Computed values

HISS+SOC predicts that a sheet of WMoS3Se in Pmc21 (1 layer) has a calculated band gap of 2.12 eV. N12 gives Sb incorporated on the Ge sublattice (SbGe) in hexagonal Fe6BGe2 in P-62m (substituted fraction x = 1/6) (remark: doubtful: it includes the strain energy of another functional's geometry) a substitution energy E_sub of 1.11 eV. HSEsol predicts that a neutral interstitial H atom (H_i) in tetragonal W2MnB2 in P4/mbm (30-atom supercell) (remark: not the ground state) has a density of states within about 0.4 eV of the Fermi energy of 0.262 states/eV per atom, a spin polarization near EF of 11.46 %, a net spin magnetisation per cell of 17.71 μB and a maximum local spin moment of 3.182 μB. PBEsol+D3 predicts that S incorporated on the O sublattice (SO) (site 3 of 4) in monoclinic BaGa4O7 in C2/c (substituted fraction x = 1/14) (remark: doubtful: it includes the strain energy of another functional's geometry) has a substitution energy E_sub of 1.94 eV. r2SCAN gives a neutral Ga-on-Au antisite (site 4 of 4) in MgAu8Ga2 in P-1 (33-atom cell) a density of states within about 0.4 eV of the Fermi energy of 0.262 states/eV per atom. PBEsol predicts that a neutral Ti vacancy in Ti2WSi2 in P4/mbm (30-atom cell, from the pure elements) has an E_f of 3.62 eV. AM05 gives tetragonal Pt8Cu in I4/mmm (remark: doubtful: it includes the strain energy of another functional's geometry) a ΔEf of -0.04 eV atom⁻¹. PBEsol gives I incorporated on the Te sublattice (ITe) in tetragonal CuGa2Te4 in P-42m (substituted fraction x = 1/16) a density of states within about 0.4 eV of the Fermi energy of 0.417 states/eV per atom. PBEsol gives tetragonal Mg6AgAl(100) in I4/mmm (6.7 Å thick film) a density of states within about 0.2 eV of the Fermi energy of 0.466 states/eV per atom. HSE06 gives a film, in (100) orientation, of Sc2Pt5Zn (thickness: approx. 8 Å, indexing: ordered cell, substitution: Ir for outermost Pt) a density of states within about 0.2 eV of the Fermi energy of 0.327 states/eV per atom. r2SCAN predicts that tetragonal Ba3O2(110) in I4_1md (8.2 Å thick film) has a workfunction of 1.92 eV. r2SCAN gives orthorhombic BaAu2GeTe4(010) in I222 (11.9 Å thick film) a conduction band minimum below the vacuum level of 4.56 eV. HSE06 predicts that cubic ScRhCoIn(110) in F-43m (8.8 Å thick film) (remark: doubtful: it includes the strain energy of another functional's geometry) has a specific surface energy of 1.81 J/m². PBEsol predicts that tetragonal GaSn2Bi(110) in I-42d (4.5 Å thick film) has an average nearest-neighbor distance of 2.919 Å, a distance between the top and bottom atomic planes of the slab of 3.124 Å and a shortest interatomic distance d_min of 2.825 Å. r2SCAN gives Heusler MnRu2Ga(110) in Fm-3m (6.3 Å thick film) (remark: not the ground state) a workfunction of 4.60 eV. HSE06 gives Al incorporated on the Si sublattice (AlSi) in tetragonal ordered ZrTiGe0.5Si0.5 in P4mm (substituted fraction x = 1/4) a substitution energy E_sub of 1.74 eV.